First-principles data

hexagonal GaAs (space group P63/mmc); DFT-r2SCAN; DOS near E_F (about ±0.2 eV): 0.381 states/eV per atom; mean Fermi velocity ⟨v_F⟩: 8.237 10⁵ m/s; relative energy vs. the sphalerite-type polymorph: 456.7 meV/atom
InS, sheet, +1.5% uniaxial strain in its plane, at right angles to a shortest lattice vector; HSE06@PBE; theoretical energy gap: 2.7 eV
In (space group P63/mmc); DFT-PBE; crystallographic density D_x: 6.929 g/cc; ⟨d_NN⟩: 3.387 angstrom; unit cell dimension a: 3.391 angstrom; lattice parameter c: 11.05 angstrom; mean distance d_avg of the 12 nearest atoms from the In site: 3.389 angstrom [experiment: In (face-centred tetragonal, I4/mmm): density 7.31 g/cm³ (293 K)]
rhombohedral Sn5Bi (space group R-3m); DFT-PBE; atomic volume: 32 Å3/atom
HgBe3S2Se2 (space group Pmm2), -2% biaxial strain in the (010) plane; PBEsol+D3(BJ); conduction-band effective mass: 0.23 m₀
orthorhombic ScFePd (space group Imma); PET-OMat-S (machine-learned potential); formation energy: -0.4 eV/atom
westerveldite (FeAs), +3% biaxial strain in the (001) plane; DFT-PBE; net spin moment: 0.0 Bohr magnetons per atom
Fe3Co (space group Pmm2); PET-OMat-S (machine-learned potential); formation energy: 0.1 eV/atom